DFT results

At the rigid-ion Morse (force field) level, Ca₂SnO₄ (space group Pbam) ((001)-plane biaxial strain: +1.5%) shows a strain energy of 4.540 meV atom⁻¹ and a half-trace of the in-plane stress tensor (compression negative) of 3.621 GPa.